Computed values

When cubic ZrN (100) deposited on cubic Cs<sub>2</sub>TeCl<sub>6</sub> (100) is calculated with r2SCAN+rVV10, the shortest distance across is 2.52 Å and the interface dipole is -1.61 eV.
We ran r2SCAN+rVV10 on fcc Cu (111) deposited on rhombohedral KBrO<sub>3</sub> (11-20), coincidence cell 2 and found that its shortest distance across is 1.86 Å and its interface dipole is 0.454 eV.
We ran r2SCAN+rVV10 on body-centered cubic W (110) deposited on tetragonal CdZnTe<sub>2</sub> (100) [zincblende (110)] and found that its shortest distance across is 2.78 Å and its interface dipole is 1.23 eV.
We ran r2SCAN+rVV10 on tetragonal ZrH<sub>2</sub> (101) deposited on hexagonal perovskite Ba<sub>5</sub>Ta<sub>4</sub>O<sub>15</sub> (0001) and found that its shortest distance across is 2.87 Å and its interface dipole is 1.51 eV.